Computed values

spinel MnO₂, metal: Li, role: cathode, start: crystal
functional: r2SCAN+U
lithium storage capacity with a lower cutoff voltage of 1.5 V: 308 mAh/g
ΔV/V_0 after Li uptake to a lower cutoff of 1.5 V: 13 %